{"formula": "Mo3S5Se", "sg": "Cm", "xc": "PBE+D3(BJ)", "formation energy [eV per atom]": -0.95}
{"formula": "Sn4Se5S3", "sg": "P1", "xc": "PET-MAD-S 1.6 (machine-learned potential)", "formation energy [eV per atom]": -0.40}
{"formula": "TiNi2Al3", "sg": "P-3m1", "xc": "PET-OMat-S (machine-learned potential)", "formation energy [eV per atom]": -0.32}
{"formula": "SrAg2", "sg": "Imma", "xc": "GGA-PBE", "formation energy [eV per atom]": -0.31}